With DFT-HSE06, we obtain for GaAs on Ge(001) with C incorporated on Ge sites at the interface (1.55×10¹⁴ per cm²) a relative energy E_rel on an interior Ge lattice site (main interface site taken as zero) of 0.34 eV and a relative energy (Ge site in the 2nd Ge atomic layer vs. main interface site) of 0.00 eV. With DFT-r2SCAN, we obtain for Ga in place of Si at the interface of CoSi2(111) on Si(111), type B (0.65×10¹⁴ per cm²) (remark: the contact is strongly strained; an idealized interface; this method failed its lab check) an interfacial segregation energy (Si bulk reference) of -0.78 eV and a segregation energy from bulk CoSi2 of -0.65 eV. With r²SCAN+rVV10, we obtain for Ni3B(010) grown on LaNi2(111) a work of separation W_sep of 4.01 J m-2, a shortest interatomic distance across the interface of 2.32 Å and a Φ(Ni3B) − Φ(LaNi2) of 2.43 eV. Calculations on Ag(111) grown on SrSn2As2(0001) with r²SCAN+rVV10 yield a work of separation W_sep of 1.01 J m-2, a shortest interatomic distance across the interface of 2.70 Å and a Φ(Ag) − Φ(SrSn2As2) of 0.81 eV. Calculations on Sb(0001) on Sc2O3(110) (bixbyite structure) with r²SCAN+rVV10 yield an interfacial distance of 2.22 Å. With DFT-r2SCAN, we obtain for crystalline TiZr on amorphous HfO2 with 2 O/nm² between them (remark: a learned potential made the glass; this method failed its lab check) an eWF of 3.668 eV. Calculations on Pnnm RuP2(010) on R-3c LaAlO3(11-20) with r²SCAN+rVV10 with HSE06 band edges yield a hole barrier from RuP2 into LaAlO3 of 1.72 eV and an electron barrier from LaAlO3 into RuP2 of -2.48 eV. Calculations on Fm-3m Pt(111) on Pnma SnSe(100) with r²SCAN+rVV10 yield a shortest interatomic distance across the interface of 2.57 Å and an interface dipole potential step ΔV of 1.65 eV.